When Zn2GeSiP4 in I-4 is calculated with SevenNet-0 (machine-learned potential), the bulk modulus is 71 GPa.
We ran HISS on SrPd5 in F-43m and found that its bulk modulus is 108 GPa.
When InGa4N2As3 in R3m is calculated with PET-OMat-S (machine-learned potential), the bulk modulus is 70 GPa.
When Cs4MgCdSn2 in C2/m is calculated with PET-MAD-S 1.6+D3(BJ) (machine-learned potential), the bulk modulus is 11 GPa.
We ran MACE-MPA-0 (machine-learned potential) on MnFe6Ge6 in Immm and found that its bulk modulus is 126 GPa.
When Ba2GeTe3 in P-3m1 is calculated with PBEsol, the bulk modulus is 38 GPa.
We ran PBEsol on Pt3GdGe in P4mm and found that its bulk modulus is 134 GPa.
When Co2RhIrHf4 in Amm2 is calculated with MACE-MPA-0 (machine-learned potential), the bulk modulus is 164 GPa.